[r2SCAN] PbSnSTe (space group R3m, rhombohedral), (11-20) facet, film 8.8 angstroms in thickness: electron affinity = 3.57 eV